Calculated properties

We ran r²SCAN+rVV10 on a (211)-oriented surface of GeMo$_{2}$O$_{6}$ (space group P4$_{2}$/mnm) and found that its surface energy γ is 1.76 J/m^2. When HoScNi (space group Pnma) is calculated with DFT-r2SCAN (remark: 4f levels left out), the calculated E$_{gap}$ is 0.00 eV. When the (010) surface of KHg2F5 (space group P21/c) is calculated with DFT-r2SCAN, the surface energy γ is 0.35 J/m^2. When Na$_{3}$CaFe$_{2}$(PO$_{4}$)$_{3}$ (space group R$\bar{3}$c) is calculated with HSE06, on the structure from r²SCAN+U, the electronic contribution to the dielectric constant is 2.71. When Ta$_{3}$NbMo$_{2}$C$_{2}$N$_{4}$ (space group P3m1) is calculated with DFT-r2SCAN, the shear modulus G is 239 GPa and the Young's modulus E is 585 GPa. We ran DFT-r2SCAN on a (0001)-oriented surface of CsLu$_{4}$Ga$_{3}$Hf$_{2}$O$_{15}$ (space group P3) (remark: may be polar) and found that its surface energy γ is 0.50 J/m^2. We ran r²SCAN, at 300 K with vibrations on RhTaO$_{4}$ (space group I4$_{1}$md) and found that its equilibrium volume at room temperature (r2SCAN + phonons) is 11.29 A^3/atom. When Ag3Sn4SiP6 (space group I-42m) (temperature: 300) is calculated with DFT-r2SCAN, the phonon thermal conductivity along the c axis at room temperature from r2SCAN Boltzmann transport calculations is 0.74 W/m-K. We ran r²SCAN, averaged at 300 K, over all directions on Na$_{2}$HgGeS$_{4}$ (space group I$\bar{4}$2m) and found that its mean hole effective mass m$_{h}$* is 1.66 m₀. We ran r²SCAN+rVV10 on In(TeO$_{3}$)Br (space group Pnma) and found that its K$_{0}$ is 45 GPa. When Ac2MgCd3Al4 (space group C222) (spin-orbit: if heavy) is calculated with the bands' velocities (r²SCAN, with PBEsol's spin-orbit correction), the plasma frequency (r2SCAN, with any SOC correction) is 4.12 eV. We ran DFT-r2SCAN on a (100)-oriented surface of CsAu$_{4}$Ga$_{4}$ (space group I4/m) and found that its surface energy γ is 0.58 J/m^2. We ran DFT-r2SCAN on Ti$_{3}$Nb$_{2}$C$_{3}$N$_{2}$ (space group R$\bar{3}$m) and found that its K$_{0}$ is 292 GPa. We ran r²SCAN+rVV10 on Sb4O4BrF3 (space group Pc) (species: O2) and found that its −ΔE$_{rxn}$ for O$_{2}$ uptake is 3.91 eV per molecule and its gravimetric O$_{2}$ uptake in the first step is 1.4 %. When BaMgZnP$_{2}$ (space group P3m1) is calculated with r²SCANh, the calculated E$_{gap}$ is 1.68 eV. When a (100)-oriented surface of TaNiGa (space group F$\bar{4}$3m) (NSP calculation) is calculated with DFT-r2SCAN, the surface energy γ is 2.82 J/m^2.